Computed values

Q: What does rev-vdW-DF2 give for ordered VSe<sub>1.25</sub>S<sub>0.75</sub> (Cm) (remark: doubtful: it includes the strain energy of another functional's geometry)?
A: The energy of mixing ΔE<sub>mix</sub> (reference states: VSe<sub>2</sub> and VS<sub>2</sub>, both in space group R-3m) is 2.719 meV atom⁻¹.